Computed values

compound, symmetry, case, functional, grain-interior phonon thermal conductivity parallel to a at 100 nm grain size [W/(m·K)], κL along b in a single 100 nm grain [W/(m·K)], intragranular κ_lat along the c axis (grain size 100 nm) [W/(m·K)]
rhombohedral Mg2SeBr2, R-3m, temp. 300 K, r2SCAN+rVV10, 3.9, 3.9, 0.50
In2AlP3, I-4m2, at 300 K, r2SCAN, 12, 12, 4.7
orthorhombic Cs2Sn2O3, Pnma, temp. 300 K, r2SCAN+rVV10, 0.30, 1.6, 0.78
RbVF4·2H2O, C2/c, at 300 K, r2SCAN+U, 1.2, 0.68, 0.91
rhombohedral ScAsO3, R3m, temp. 600 K, r2SCAN, 4.1, 4.1, 2.5
orthorhombic terbium manganite, -, temp. 300 K, r2SCAN+U, 3.5, 5.1, 3.8
orthorhombic AgP3O9, C222_1, temp. 300 K, r2SCAN, 1.3, 1.5, 1.5
tetragonal Ba3Sc2F12, P4/mbm, temp. 300 K, r2SCAN, 1.5, 1.5, 1.8
CoFeAlO4, P4122, at 600 K, r2SCAN+U, 5.0, 5.0, 5.7
orthorhombic SrZn2Ti2O7, Imm2, temp. 300 K, r2SCAN, 5.5, 3.1, 3.6
Hg3AsSe4I, P63mc, at 300 K, r2SCAN+rVV10, 0.41, 0.41, 0.21
tetragonal strontium orthostannate, P4_2/ncm, temp. 300 K, r2SCAN, 2.4, 2.4, 1.5